First-principles data

* PbSnS2 in R-3m, +1.5% biaxial strain in the (0001) plane, other dimensions held: MS1 energy relative to the unstrained cell 4.098 meV/atom, mean in-plane stress, positive in tension 1.753 GPa
* InGaBP3 in P63mc, -3% biaxial strain in the (0001) plane: PET-OMAD-S (machine-learned potential) energy relative to the unstrained cell 17.92 meV/atom, mean in-plane stress, positive in tension -5.307 GPa
* LuSc3S4F4 in I4mm, +0.75% biaxial strain in the (110) plane: r²SCAN energy relative to the unstrained cell 0.971 meV/atom, mean in-plane stress, positive in tension 1.429 GPa
* zincblende BeSe, +1% biaxial strain in the (001) plane, other dimensions held: PET-OMat-S (machine-learned potential) energy relative to the unstrained cell 1.791 meV/atom, mean in-plane stress, positive in tension 1.642 GPa
* Al3AsSb2 in I-4m2, +3% uniaxial strain along [001], other dimensions held: r2SCAN+rVV10 energy relative to the unstrained cell 7.015 meV/atom, uniaxial stress, positive in tension 2.760 GPa
* TiMoCu in P4/nmm, -0.75% biaxial strain in the (100) plane: EAM (force field) energy relative to the unstrained cell 1.031 meV/atom, mean in-plane stress, positive in tension -1.485 GPa
* In3Al2N2P3 in R3m, -1.2% uniaxial strain along [1-100]: PET-OMAD-S (machine-learned potential) energy relative to the unstrained cell 0.870 meV/atom, uniaxial stress, positive in tension -1.226 GPa
* Mg2ZnCdTe4 in Pm, -1.2% biaxial strain in the (001) plane: PBEsol energy relative to the unstrained cell 1.760 meV/atom, mean in-plane stress, positive in tension -0.731 GPa